Relaxed structures from a DFT study of Au on Al's site in GaAl7N8 (Cm)

They can include metastable forms and reference structures, such as a clean host or a free molecule. Learned potentials proposed many of the starting structures, and made any amorphous part.

A periodic cell (Al27AuGa4N32, net moment 2 μB), relaxed in DD-RSH-CAM with forces of up to 0.11 eV/Å left:
64
Lattice="-5.0094 -6.2314 -5.3961 5.0094 -6.2314 5.3961 -5.0098 -6.2314 5.3975" pbc="T T T"
Al -5.037 -7.819 -2.72
Al -2.497 -9.369 -1.787
N -4.382 -9.336 -1.839
N -4.65 -6.229 -1.794
Au -2.463 -6.179 -1.737
N -6.962 -9.319 -0.029
Ga -5.018 -9.343 -0.004
N -1.9 -9.345 0.006
Ga 0.019 -6.236 0.044
N -1.903 -3.128 -0.002
N -1.884 -6.252 0.313
Al -7.524 -10.888 0.841
N -4.376 -10.938 0.894
Al -2.497 -10.907 0.891
N 0.605 -10.872 0.909
N -4.406 -7.766 0.938
N 0.629 -7.839 0.937
N 0.625 -4.628 0.935
N 0.607 -1.589 0.913
Al -2.511 -7.826 0.971
Al -2.507 -4.657 0.96
N -6.832 -10.714 2.532
N -6.83 -14.189 2.568
Al -4.954 -14.027 2.68
N -1.923 -14.026 2.681
Al -4.967 -10.89 2.672
N -1.923 -10.897 2.689
Al -0.028 -10.872 2.673
Al -5.009 -7.788 2.716
Al 0 -7.796 2.707
Al 0 -4.666 2.706
N -1.894 -4.644 2.742
N -1.895 -7.824 2.752
N -4.411 -15.578 3.6
Al -2.516 -15.565 3.594
N -4.401 -12.458 3.567
Al -2.482 -12.462 3.599
Al -2.517 -9.36 3.606
N 0.628 -9.356 3.558
N -4.412 -9.346 3.603
Al 2.518 -9.32 3.59
N -4.377 -6.23 3.557
Al -2.479 -6.232 3.587
N 0.589 -6.231 3.59
Al 2.492 -6.228 3.593
Al -5.004 -15.569 5.396
N -1.927 -12.459 5.419
Al -0.025 -12.466 5.448
Al -5.005 -9.356 5.397
N -1.953 -9.365 5.386
Ga -0.005 -9.352 5.392
N -1.902 -6.229 5.387
Al 0.005 -6.231 5.39
N 3.059 -6.232 5.387
Al -2.514 -7.791 6.25
Al -2.499 -14.024 6.313
Al -2.502 -10.899 6.318
N 0.606 -10.933 6.331
N 0.63 -7.757 6.293
Al 2.512 -7.791 6.28
N -1.896 -13.995 8.106
N -1.895 -10.917 8.11
Al 0.003 -10.905 8.11
Ga -0.003 -12.462 10.783

A periodic cell (Al27AuGa4N32, charge -1, net moment 1 μB), relaxed in DD-RSH-CAM:
64
Lattice="-5.0094 -6.2314 -5.3961 5.0094 -6.2314 5.3961 -5.0098 -6.2314 5.3975" pbc="T T T"
Al -5.027 -7.811 -2.701
Al -2.478 -9.357 -1.813
N -4.381 -9.345 -1.838
N -4.688 -6.23 -1.766
Au -2.53 -6.212 -1.781
Al -2.479 -3.102 -1.813
Ga -10.008 -12.462 0.003
N -6.963 -9.314 -0.035
Ga -5.019 -9.345 -0.004
N -1.897 -9.346 0.003
Ga 0.008 -6.231 0.017
N -1.897 -3.115 0.003
N -1.898 -6.233 0.291
Al -7.502 -10.881 0.877
N -4.37 -10.937 0.892
Al -2.494 -10.904 0.888
N 0.613 -10.871 0.923
N -4.411 -7.765 0.942
Al -2.514 -7.816 0.944
N 0.622 -7.832 0.933
Al -2.513 -4.648 0.942
N 0.622 -4.63 0.933
N 0.614 -1.59 0.923
N -6.801 -14.268 2.54
N -6.8 -10.65 2.533
Al -4.989 -14.042 2.676
N -1.92 -14.03 2.681
Al -4.986 -10.881 2.675
N -1.921 -10.893 2.682
Al -0.019 -10.881 2.696
Al -5.017 -7.789 2.72
N -1.896 -7.816 2.736
Al -0.001 -7.795 2.704
Al -0.001 -4.666 2.704
N -1.896 -4.645 2.735
N -4.4 -15.587 3.61
Al -2.515 -15.565 3.592
N -4.394 -12.461 3.556
Al -2.475 -12.462 3.6
Al -2.515 -9.358 3.594
N -4.4 -9.337 3.61
N 0.628 -9.347 3.558
N -4.375 -6.231 3.562
Al -2.479 -6.231 3.59
N 0.585 -6.23 3.592
Al 2.49 -6.23 3.599
Al -5 -15.573 5.401
N -1.94 -12.462 5.428
Al -0.036 -12.462 5.45
Al -5 -9.351 5.401
N -1.954 -9.378 5.363
Ga -0.009 -9.347 5.393
N -1.9 -6.23 5.392
Al 0.006 -6.231 5.396
N 3.069 -6.23 5.392
Al -2.502 -14.024 6.322
Al -2.503 -10.9 6.322
N 0.599 -10.928 6.338
Al -2.491 -7.81 6.279
N 0.639 -7.755 6.289
Al 2.515 -7.788 6.285
N -1.902 -13.98 8.116
N -1.902 -10.943 8.116
Al -0.007 -10.903 8.116

A periodic cell (Al27AuGa4N32, charge -2), relaxed in DD-RSH-CAM:
64
Lattice="-5.0094 -6.2314 -5.3961 5.0094 -6.2314 5.3961 -5.0098 -6.2314 5.3975" pbc="T T T"
Al -5.036 -7.806 -2.701
Au -2.676 -6.289 -1.878
N -4.379 -9.354 -1.844
Al -2.471 -9.347 -1.817
N -4.899 -6.23 -1.782
Al -2.47 -3.131 -1.817
N -1.892 -9.35 -0.004
N -6.957 -9.327 -0.031
Ga -5.013 -9.35 -0.006
N -1.892 -3.127 -0.003
N -1.837 -6.235 0.273
Al -7.492 -10.9 0.908
N -4.369 -10.947 0.882
Al -2.498 -10.901 0.881
N 0.617 -10.876 0.918
N -4.399 -7.767 0.937
Al -2.488 -7.789 0.916
N 0.633 -7.85 0.932
Al -2.489 -4.684 0.919
N 0.632 -4.627 0.932
N 0.616 -1.6 0.916
N -6.749 -14.296 2.531
N -6.766 -10.665 2.548
N -1.936 -14.076 2.658
Al -4.955 -14.033 2.686
Al -4.968 -10.908 2.687
N -1.939 -10.862 2.657
Al -0.032 -10.894 2.692
Al -5.011 -7.8 2.713
N -1.894 -7.817 2.732
Al 0 -7.803 2.695
N -1.893 -4.658 2.733
Al 0 -4.673 2.695
N -4.39 -15.603 3.612
Al -2.512 -15.584 3.592
N -4.319 -12.469 3.552
Al -2.366 -12.469 3.595
Al -2.517 -9.355 3.588
N 0.631 -9.354 3.552
N -4.395 -9.338 3.611
N -4.373 -6.239 3.559
Al -2.474 -6.238 3.586
N 0.591 -6.238 3.585
Al 2.497 -6.24 3.598
Al -4.995 -15.581 5.396
Ga -4.987 -12.469 5.389
Al -0.04 -12.468 5.432
Al -4.997 -9.359 5.397
N -1.949 -9.382 5.36
Ga -0.004 -9.357 5.389
Ga -4.992 -6.237 5.401
N -1.896 -6.239 5.387
Al 0.008 -6.238 5.389
N 3.074 -6.238 5.392
N -1.95 -12.469 5.466
Al -2.502 -14.035 6.326
Al -2.502 -10.903 6.326
N 0.61 -10.939 6.334
Al -2.484 -7.811 6.297
N 0.645 -7.761 6.276
Al 2.515 -7.806 6.277
N -1.896 -13.994 8.121
N -1.897 -10.948 8.121
Al -0.002 -10.908 8.111

A periodic cell (Al27AuGa4N32, charge -3, net moment 1 μB), relaxed in DD-RSH-CAM:
64
Lattice="-5.0094 -6.2314 -5.3961 5.0094 -6.2314 5.3961 -5.0098 -6.2314 5.3975" pbc="T T T"
Ga -5.005 -6.23 -5.386
Al -5.024 -7.78 -2.681
Au -2.674 -6.228 -1.935
N -4.398 -9.354 -1.835
Al -2.488 -9.317 -1.81
Al -2.488 -3.144 -1.81
N -1.945 -12.462 0.001
N -6.98 -9.323 -0.029
Ga -5.038 -9.345 0.005
N -1.906 -9.33 -0.007
Al -0.003 -9.34 0.002
N -1.906 -3.13 -0.008
Al -0.003 -3.12 0.001
N -1.838 -6.23 0.256
Al -7.513 -10.912 0.935
N -4.367 -10.943 0.868
Al -2.501 -10.883 0.877
N 0.593 -10.863 0.914
Al -2.507 -7.773 0.907
N 0.608 -7.848 0.941
Al -2.507 -4.688 0.907
N 0.608 -4.612 0.941
N 0.593 -1.598 0.915
N -4.42 -7.761 0.952
N -6.703 -14.335 2.516
N -6.701 -10.585 2.514
N -1.961 -14.117 2.632
N -1.96 -10.806 2.633
Al -4.926 -14.026 2.687
Al -4.925 -10.897 2.687
Al -0.013 -10.913 2.716
Al -5.037 -7.801 2.727
N -1.913 -7.797 2.729
Al -0.023 -7.795 2.698
N -1.913 -4.663 2.729
Al -0.024 -4.665 2.698
N -4.394 -15.602 3.626
Al -2.523 -15.586 3.592
N -4.287 -12.462 3.554
Al -2.243 -12.462 3.609
N -4.393 -9.321 3.626
Al -2.522 -9.337 3.592
N 0.611 -9.338 3.561
N -4.393 -6.23 3.563
Al -2.495 -6.23 3.588
N 0.574 -6.23 3.585
Al 2.479 -6.23 3.607
N -0.226 -12.462 3.656
Ga -4.981 -12.462 5.379
N -1.97 -9.369 5.368
Ga -0.029 -9.347 5.401
N -1.904 -6.23 5.381
Al -0.002 -6.23 5.388
Al -0.085 -12.462 5.46
N -2.003 -12.462 5.552
N 0.589 -10.931 6.348
Al -2.503 -7.78 6.331
Al 2.508 -7.808 6.273
N 0.642 -7.749 6.265
Al -2.528 -14.039 6.352
Al -2.528 -10.884 6.352
N -1.921 -13.988 8.147
N -1.921 -10.934 8.147
Al -0.027 -10.891 8.123

A periodic cell (Al27AuGa4N32, charge -4), relaxed in DD-RSH-CAM with forces of up to 0.11 eV/Å left:
64
Lattice="-5.0094 -6.2314 -5.3961 5.0094 -6.2314 5.3961 -5.0098 -6.2314 5.3975" pbc="T T T"
Al -4.862 -7.719 -2.656
Au -2.581 -6.513 -1.995
Al -2.474 -9.216 -1.858
Al -7.451 -9.359 -1.776
N -4.411 -9.386 -1.835
Al -2.497 -3.149 -1.792
N -1.917 -12.457 -0.003
N -6.948 -9.339 0.023
Ga -5.013 -9.337 -0.003
N -1.878 -9.329 -0.024
N -1.889 -3.14 -0.004
N -1.847 -6.197 0.215
Al -2.507 -10.881 0.839
N -4.38 -10.938 0.875
Al -2.499 -7.755 0.858
N -4.413 -7.741 0.934
Al -2.503 -4.673 0.93
N 0.609 -4.623 0.928
N 0.586 -1.608 0.875
Al -7.496 -10.937 0.959
N 0.614 -10.873 0.95
N 0.609 -7.845 0.955
N -6.353 -14.836 2.223
N -1.986 -10.796 2.592
N -6.777 -10.706 2.606
Al -4.8 -14.074 2.663
N -1.906 -14.105 2.659
Al -4.961 -10.92 2.688
Al -0.084 -10.858 2.713
Al -5.032 -7.767 2.715
N -1.926 -7.786 2.695
Al -0.032 -7.809 2.713
N -1.886 -4.674 2.732
Al -0.001 -4.68 2.694
N -4.277 -12.468 3.549
Al -2.561 -9.329 3.543
N -4.404 -6.188 3.54
Al -2.203 -12.452 3.607
N -4.431 -9.323 3.582
N 0.603 -9.345 3.587
N 0.566 -6.252 3.586
Al 2.469 -6.265 3.619
Al -2.507 -6.227 3.587
N -4.287 -15.611 3.691
N -0.208 -12.383 3.667
N -2.025 -9.394 5.28
Al -4.982 -15.579 5.41
Ga -4.978 -12.465 5.37
Al -4.999 -9.357 5.382
Ga -4.981 -6.225 5.391
N -1.891 -6.24 5.383
Al 0.01 -6.235 5.386
Al -0.096 -12.43 5.468
Ga -0.097 -9.303 5.49
N -2.004 -12.471 5.555
N 0.744 -7.711 6.231
N 0.599 -10.915 6.348
Al 2.586 -7.803 6.285
Al -2.526 -14.042 6.36
Al -2.523 -10.87 6.356
Al -2.484 -7.78 6.426
N -1.917 -14.023 8.149
Al -0.104 -10.765 8.1
N -1.979 -11.001 8.165
